DFT (r2SCAN) gives O substituting for N at the Σ13 (510)[001] symmetric tilt grain boundary in rock-salt TiN (substituting for N 3.3 Å from the boundary plane, one solute atom per 0.91 nm²) (remark: not checked against measurements) a segregation energy from a substitutional site in bulk TiN (negative if bound) of -0.07 eV.